LDA run on In2GaAl2Sb5 [Imm2] finished: volume = 30.5 Å³ per atom
PET-OMat-S (machine-learned potential) run on La3YBi4 [Cmmm] finished: volume = 35.7 Å³ per atom